Computed values

Calculations on interstitial C in alpha-Al2O3 (R-3c) (net spin 0 μB at charge +4 and 1 μB at charge +3, in a metastable form at charge +3) with r²SCAN (remark: the same atoms are lower as another defect; an unsure charge correction; one vibration describes it poorly; such values missed their lab check) yield a Huang-Rhys parameter for charge state +4, from the relaxed geometry of charge state +3 of 19, a ħΩ (charge +4, +4/+3 configuration coordinate) of 88 meV and a ħΩ (charge +3, +4/+3 configuration coordinate) of 68 meV. Calculations on tetragonal (P42/nmc) HfO2 with Al on 6.25% of the cation sites and compensating vacancies on 1.56% of the O sites (stress-free, one quasi-random Hf30Al2O63 cell) with DFT-LDA (remark: not checked against measurements; the tetragonal cell is distorted, and is tetragonal only on average) yield a mean electronic dielectric constant of 5.04.